DFT results

Crystal, Space group, System, Theory, Remark, Highest zone-center phonon [cm⁻¹]
Co2PtPd8, C2/m, -, EAM (force field), without LO-TO splitting, 223
Zr3TaIn2C2, P3m1, -, SevenNet-l3i5 (machine-learned potential), without LO-TO splitting, 533
CdAl4Sb4Te, R3m, -, PET-OMAD-S (machine-learned potential), without LO-TO splitting, 325
BeZnHgSe3, Cm, -, MACE-MPA-0 (machine-learned potential), without LO-TO splitting, 473
Au5CoNi2, I4/mmm, -, PET-OMat-S (machine-learned potential), without LO-TO splitting, 201
Hf4Fe4Co2Rh2AlIn3, Fmm2, -, PET-OMat-S (machine-learned potential), without LO-TO splitting, 303
MnNi2Co, I4/mmm, -, SevenNet-l3i5 (machine-learned potential), without LO-TO splitting, 292
LaAu4Al3, P4/mmm, -, PET-OMAD-S (machine-learned potential), without LO-TO splitting, 376
Ta4V, I4/m, -, PET-OMat-S (machine-learned potential), without LO-TO splitting, 202
Ca2Zn4AlSi3, C222, -, PET-OMat-S (machine-learned potential), without LO-TO splitting, 274
HfPd2In, P4/mmm, "biaxial ε∥ = +0.8%, (001) plane", DFT-r2SCAN, without LO-TO splitting, 165
Sc3Ni2Hg, P4/mmm, -, PET-OMat-S (machine-learned potential), without LO-TO splitting, 253
Y4AgZn, P4/mmm, -, MACE-MPA-0 (machine-learned potential), without LO-TO splitting, 134
V2PdCuS4, P312, -, PET-MAD-S 1.6 (machine-learned potential), without LO-TO splitting, 501
Hf2Al, I4/mmm, -, DFT-HSE06, without LO-TO splitting, 267
HfZrS2Te2, -, "sheet, +1.5% uniaxial strain in its plane, at right angles to a shortest lattice vector", DFT-r2SCAN, "doubtful: the k-mesh, or the interpolation on it, may be too coarse; without LO-TO splitting", 300